B33 HfPt; r²SCAN with the coupling to phonons; γ (r2SCAN): 2.40 mJ/(mol K²)
Sr2RhH6 (No. 225); r²SCAN with the coupling to phonons; γ (r2SCAN): 3.75 mJ/(mol K²)
Sr2Ir5B4 (No. 69); r²SCAN with the coupling to phonons; γ (r2SCAN): 19.59 mJ/(mol K²)
PbNbS2 (No. 187); r²SCAN with the coupling to phonons; γ (r2SCAN): 3.70 mJ/(mol K²)
LiSn2P2 (No. 166); r²SCAN with the coupling to phonons; γ (r2SCAN): 5.69 mJ/(mol K²)
LiCuSb (No. 216); r²SCAN with the coupling to phonons; γ (r2SCAN): 3.50 mJ/(mol K²)
TiAl3-type TaPd3; r²SCAN with the coupling to phonons; γ (r2SCAN): 3.67 mJ/(mol K²)
Mg9AgSi5 (No. 82); r²SCAN with the coupling to phonons; γ (r2SCAN): 10.66 mJ/(mol K²)
Ti3In (Pm-3n); r²SCAN with the coupling to phonons; γ (r2SCAN): 15.82 mJ/(mol K²)
YScS2 (P63/mmc); r²SCAN with the coupling to phonons; γ (r2SCAN): 6.78 mJ/(mol K²)
Sr2Rh3Pd (R-3m); r²SCAN with the coupling to phonons; γ (r2SCAN): 18.79 mJ/(mol K²)
Ca2RhH6 (No. 225); r²SCAN with the coupling to phonons; γ (r2SCAN): 4.07 mJ/(mol K²)